crystal, symmetry, case, method, density of states within about 0.4 eV of the Fermi level [states/eV per atom]
calcium zinc germanide (CaZn4Ge3), P4/mmm, "neutral Ca-site vacancy, 32-atom host supercell", HSE06, 0.178